1. ScHf3Te8 [R-3m]: r2SCAN+rVV10 enthalpy of formation -1.01 eV atom⁻¹
2. Br₂Cl₂Pu [#65]: r2SCAN+rVV10 enthalpy of formation -1.80 eV atom⁻¹
3. PdPtF6 [R-3]: r²SCAN enthalpy of formation -1.52 eV atom⁻¹
4. Fr2NbCl6 [Fm-3m]: r2SCAN+rVV10 enthalpy of formation -2.03 eV atom⁻¹
5. CrGa₂Ti₈ [#71]: r²SCAN enthalpy of formation -0.19 eV atom⁻¹
6. FrO₆PuSb [#12]: r²SCAN enthalpy of formation -2.15 eV atom⁻¹
7. Ca₁₆GaMg₁₂ [#8]: r²SCAN enthalpy of formation -0.06 eV atom⁻¹
8. F₆NaRb₂Yb [#148]: r²SCAN enthalpy of formation -3.47 eV atom⁻¹
9. Ca2Ag3ZnGa4 [P-4m2]: r²SCAN enthalpy of formation -0.30 eV atom⁻¹
10. Al₃Ir₂La [#191]: r²SCAN enthalpy of formation -0.83 eV atom⁻¹
11. NbPd₃Zr₄ [#123]: r²SCAN enthalpy of formation -0.43 eV atom⁻¹
12. CuPbSe₃Yb [#62]: r²SCAN enthalpy of formation -1.07 eV atom⁻¹